First-principles data

| Compound | System | Method | Remark | Smallest single-jump activation barrier [eV] | Saddle-point energy of the lowest-barrier hop relative to bulk Ti [eV] |
|---|---|---|---|---|---|
| excess Ti atom in non-crystalline Ta50N32O18 | starting positions at the largest voids, after relaxation, mean over sites | DFT-r2SCAN | this method missed its lab check; a learned potential made the glass; single hops understate the barrier to diffusion | 1.24 | 0.04 |